According to r2SCAN meta-GGA, In5P2AsSb2 [Imm2] has a formation enthalpy of -0.30 eV/atom. At the PET-MAD-S 1.6 (machine-learned potential) level, the Mg5La2Y (110) surface [I4/mmm] (thickness t = 12.9 Å) shows a surface energy γ of 0.83 J/m2. According to r2SCAN meta-GGA, Nb_Cr in CrPt6In [P4/mmm] (on 1 of 4 sublattice sites) has a density of states N(E) averaged over approximately EF ± 0.4 eV of 0.757 states/eV per atom, a spin polarization around the Fermi energy of 31.24 %, a total spin moment per cell of 9.529 Bohr magnetons and a largest on-site spin moment of 3.199 Bohr magnetons. At the DFT (PBEsol) level, the CdHgZn3Se5 (100) surface [Imm2] (thickness t = 4.1 Å) shows an average nearest-neighbor distance ⟨dNN⟩ of 2.413 Å, a film thickness t from the outermost nuclear positions of 2.628 Å and a separation of the closest pair of atoms of 2.362 Å. According to mBEEF, a thin (100)-oriented layer of PdZrSb2 (thickness t ≈ 8 Å (ordered-cell indices)) has a density of states N(E) averaged over approximately EF ± 0.2 eV of 0.640 states/eV per atom. According to r2SCAN+SOC, Cd_Ag in Sc5Co2Ag [Fmmm] (on 1 of 4 sublattice sites) has a density of states N(E) averaged over approximately EF ± 0.4 eV of 0.951 states/eV per atom. At the r2SCAN+SOC level, the NbV2W3Mo6 (010) surface [Cmmm] (thickness t = 9.4 Å) shows a workfunction of 4.16 eV. At the PET-OMAD-S (machine-learned potential) level, a neutral Rh vacancy (11-fold site) in Mg5Rh4Ga2 [P-1] (33-atom cell, from the pure elements) shows an E_f of 1.75 eV.